Computed values

formula	space group	method	remark	softest optical mode frequency at q = 0 (negative if unstable) [1/cm]
In$_3$Ga$_3$SeTe$_5$	No. 8	PET-OMAD-S+D3(BJ) (machine-learned potential)	-	28.01
MoRhCo$_2$	No. 156	SevenNet-l3i5 (machine-learned potential)	-	72.55
IrNiO$_4$	No. 109	SevenNet-l3i5 (machine-learned potential)	-	58.94
SrInP	No. 62	PET-MAD-S 1.6 (machine-learned potential)	-	51.48
Y$_5$SnS$_4$	No. 87	MACE-MPA-0 (machine-learned potential)	-	67.64
Y$_3$Bi$_2$S	No. 164	SevenNet-0 (machine-learned potential)	-	60.99
Pt$_4$Zn$_3$Ga	No. 139	GGA-PBEsol	-	66.42
Au5Ag4In2	Pbam	SevenNet-l3i5 (machine-learned potential)	-	16.15
V2W	P-3m1	SevenNet-l3i5 (machine-learned potential)	-	100.5
Hf$_2$ZrSiC$_4$	No. 156	GGA-PBEsol	-	60.44
ZrNiCuAl	No. 187	GGA-PBEsol	-	123.4
Y$_5$Bi$_4$Se	No. 87	GGA-PBEsol	-	46.43
TiAu$_2$Zn$_2$	No. 63	PET-MAD-S 1.6 (machine-learned potential)	-	47.82
Pd$_5$Te	No. 65	MACE-MPA-0 (machine-learned potential)	-	42.21
MnRhCoZn	No. 216	r²SCAN	doubtful	162.3
RbSr$_2$BiO$_5$	No. 71	GGA-PBEsol	-	56.15